Calculated properties

Q: What does Tersoff (force field) give for ordered Ge0.3Si0.7 [Cm] (uniaxial [010] strain of -0.8%)?
A: The mean atomic volume is 20.7 Å^3/atom.